DFT results

formula	space group	case	functional	result
AlTa2C	P6_3/mmc, no. 194	ruthenium-on-tantalum substitution	DFT-r2SCAN	magnetic moment on the Ru atom 0.0 μ_B; relaxation volume -3.2 Å^3; nearest Ru–C separation 2.19 Å; nearest Ru–Al separation 2.71 Å
copper	Fm-3m, no. 225	solute Ru on the (100) surface, Ru embedded in the topmost layer midway between steps, replacing one Cu, Ru–Ru spacing 7.6 Å parallel to the steps, which run along [011] between 11.4 Å terraces on non-reconstructed vicinal (9 -1 1)	DFT-PBEsol	magnetic moment on the Ru atom 0.4 μ_B